* RuNi3Si8 in Cmmm, no. 65, neutral vacancy on the Si sublattice (next to 2 Ni, 2 Ru and 6 Si), 24-atom cell: r²SCAN DOS within ~0.4 eV of EF 0.263 states/eV per atom